{"formula": "wurtzite-structure GaN containing 25 at.% strontium and 25 at.% hafnium relative to total cations", "case": "stress-free, one quasi-random Ga24Sr12Hf12N48 cell", "xc": "r2SCAN", "remark": "not checked against measurements", "a [Å]": 3.497, "c [Å]": 5.425}
{"formula": "gas-phase reaction Y(Me-amd)3 + H2O → Y(OH)(Me-amd)2 + HMe-amd", "case": "Me-amd: N,N'-dimethylacetamidinato", "xc": "r2SCAN-D4//PBE0-D3(BJ)", "remark": "not checked against measurements", "enthalpy of reaction at 298 K [kJ/mol]": 13.8}
{"formula": "Co(CO)(NO)⁻ + N2 channel of dissociative attachment to Co(CO)(NO)(N2) in the gas phase", "xc": "B2GP-PLYP-D3(BJ)//ωB97X-D3(BJ)", "remark": "not checked against measurements", "thermodynamic threshold energy at 0 K [eV]": -0.69}
{"formula": "the gas-phase ion-pair formation e⁻ + WOCl4(PMe3) → WCl4(PMe3)⁺ + O⁻ + e⁻", "xc": "r2SCAN-D4//ωB97X-D3(BJ)", "remark": "not checked against measurements", "thermodynamic threshold energy at 0 K [eV]": 11.48}
{"formula": "OH-terminated α-cristobalite SiO2(101), 4.9 single SiOH/nm²", "case": "reaction O-Hf(MeCp)2(OMe)* + H2O + H2O → O-Hf(MeCp)2(OH)* + MeOH + H2O (co-reactant's ligand exchange; following O-H* + Hf(MeCp)2Me(OMe) → O-Hf(MeCp)2(OMe)* + CH4; the grafted Hf is bonded to one O of the surface), 1.63 nm² cell", "xc": "RPBE//r2SCAN+rVV10", "remark": "not checked against measurements", "co-adsorption energy of both molecules before reaction, negative if bound [eV]": -0.53, "reaction energy from separated reactants to separated products [eV]": -0.18, "reaction energy for the lowest-energy site found, between separated reactants and separated products [eV]": -0.41, "ΔE_rxn from the separated reactants to the adsorbed products, prior to desorption [eV]": 0.18, "total E_des of the two product gases [eV]": -0.36}
{"formula": "the gas-phase reaction cyclo[CH(SiCl3)CHCHCHCH] → cyclo[C(SiCl2)CHCHCHCH] + HCl", "xc": "PBE0-D3(BJ)", "remark": "not checked against measurements", "enthalpy of reaction at 298 K [kJ/mol]": 293.5, "reaction entropy change, ΔSr, at 298 K and 1 bar [J/(mol K)]": 153}
{"formula": "polar tetragonal (P4mm) BaTiO3(001) slab between the (001) faces of two short-circuited aluminum electrodes", "case": "17 cation planes thick, ending in BaO, fcc Al strained to fit the film, abrupt single-domain model", "xc": "LDA on r2SCAN+rVV10 geometries", "remark": "not checked against measurements; an electrode reconstructed; sensitive to spin; carriers spilled into the film in r2SCAN+rVV10, so barriers and fields reflect a pinned band edge, not the interface; rough, as the potential in the film isn't linear", "through-thickness electric field in the film (positive along P, negative against it) [MV/cm]": 0.0}
{"formula": "bare W(110) surface", "case": "F atom (bonded to Hf) of intact adsorbed HfF4, coverage 0.88 per nm²", "xc": "RPBE ΔSCF on r2SCAN+rVV10 geometries", "remark": "its lab check passed, but had no case like this", "F 1s core-level binding energy (CLBE, Fermi-level reference, aligned to one measured peak) [eV]": 684.57}